First-principles data

- HgSbP in Cm, -0.8% uniaxial strain along [010]: r²SCAN+D3(BJ) distance from Hg to its farthest first-shell neighbor 3.757 Å, mean lateral strain ε_lat 0.391 %
- HgPtCl6 in C2/m, -1.5% uniaxial strain along [001]: HSE06+D3 distance from Hg to its farthest first-shell neighbor 2.896 Å, mean lateral strain ε_lat 0.442 %
- ordered Hg0.25Cd0.75O in No. 47, +3% uniaxial strain along [010]: DFT (r2SCAN) distance from Hg to its farthest first-shell neighbor 2.431 Å, mean lateral strain ε_lat -1.039 %
- H2HgNCl in No. 51, +1% uniaxial strain along [010]: HSE06+D3 distance from Hg to its farthest first-shell neighbor 2.085 Å
- Ag2HgGeS3Te in No. 8, +1.5% biaxial strain in the (001) plane: DFT (r2SCAN) distance from Hg to its farthest first-shell neighbor 2.763 Å, out-of-plane strain ε⊥ for the (001) orientation -1.980 %
- Zn3HgW2O8 in P1, +1.2% uniaxial strain along [001]: DFT (r2SCAN) distance from Hg to its farthest first-shell neighbor 2.430 Å, mean lateral strain ε_lat -0.286 %
- CuHg2InTe4 in No. 8, +1.2% biaxial strain in the (010) plane: DFT (r2SCAN) distance from Hg to its farthest first-shell neighbor 2.905 Å, out-of-plane strain ε⊥ for the (010) orientation -1.027 %
- Ag2HgSnS2Se2 in No. 42: DFT (r2SCAN) distance from Hg to its farthest first-shell neighbor 2.674 Å
- ordered Cd0.25Hg0.25Zn0.5S in No. 8, at 4 GPa: hybrid DFT (HSE06) distance from Hg to its farthest first-shell neighbor 2.508 Å, volume strain εV -5.274 %
- HgSnSe in No. 67, at 6 GPa: DFT (r2SCAN) distance from Hg to its farthest first-shell neighbor 3.337 Å, volume strain εV -13.17 %
- ordered Mg0.2Hg0.8Se0.2Te0.8 in No. 44, at 1 GPa: DFT (r2SCAN) distance from Hg to its farthest first-shell neighbor 2.823 Å, volume strain εV -2.286 %
- HgZn2SeTe2 in No. 44, -0.5% uniaxial strain along [010]: hybrid DFT (HSE06) distance from Hg to its farthest first-shell neighbor 2.801 Å, mean lateral strain ε_lat 0.147 %
- ordered Cd0.6Hg0.4S0.8Te0.2 in No. 44: DFT (r2SCAN) distance from Hg to its farthest first-shell neighbor 2.795 Å
- HgZn3S4 in Cm, at 2 GPa: hybrid DFT (HSE06) distance from Hg to its farthest first-shell neighbor 2.507 Å, volume strain εV -2.676 %
- BeHgZnS3 in No. 44, -1.5% biaxial strain in the (100) plane: DFT (r2SCAN) distance from Hg to its farthest first-shell neighbor 2.525 Å, out-of-plane strain ε⊥ for the (100) orientation 1.276 %
- ordered Cu2HgSi0.5Ge0.5S4 in No. 6, +0.5% uniaxial strain along [100]: hybrid DFT (HSE06) distance from Hg to its farthest first-shell neighbor 2.592 Å, mean lateral strain ε_lat -0.140 %
- ordered Mg0.5Hg0.5Te in No. 31, at 1 GPa: hybrid DFT (HSE06) distance from Hg to its farthest first-shell neighbor 2.828 Å, volume strain εV -2.424 %